Crystal	Space group	Method	Result
orthorhombic Pd₂La₃Si₃	Cmcm	r²SCAN	bare plasma frequency ω_pl 2.04 eV; root mean square (RMS) electron velocity on the Fermi surface 2.78 ×10⁵ m/s; resistivity–mean free path product (ρλ) 35.7 ×10⁻¹⁶ Ω m²; ω_p,min 1.40 eV; largest principal plasma frequency 2.59 eV; product of bulk resistivity and mean free path (ρ_0λ) along the optimal axis 24.3 ×10⁻¹⁶ Ω m²
orthorhombic cesium beryllium phosphate	Pnma	r²SCAN	stiffness coefficient c44 65.9 GPa; stiffness coefficient c55 53.6 GPa; stiffness coefficient c66 30.9 GPa